r²SCAN+rVV10 predicts that the reconstructed, fluorinated rutile TiO2(110) surface with both terminal and bridging F, in which 3.5 O per nm² have each been replaced by 2 F (1.15 nm² cell) (remark: a rebuilt layer, which a real surface needn't reach; from a provisional projection; sensitive to the slab's thickness) has a bond-averaged F–Ti ICOHP for added F with 2-fold Ti coordination and at least one bonded Ti more than 0.6 Å above it of -3.14 eV and an average F-Ti bond order (ICOBI) for added F bonded to 2 Ti (at least one of them more than 0.6 Å above the F) of 0.37.